Simulation summary

Ti3Zn [Pm-3m] by PBEsol -> density of electronic states g(E) within roughly 0.4 eV on either side of the Fermi level 1.169 states/eV per atom
Cu₁₀AlIn intermetallic [#189], 2/2 superlattice by MACE-MPA-0 (machine-learned potential) -> atomic volume 13 Å³/atom
InAgSeS [#156], 3/3 superlattice by HSE06 -> atomic volume 21 Å³/atom
niobium disulfide [#160] by HSE06+D3(BJ) -> atomic volume 18 Å³/atom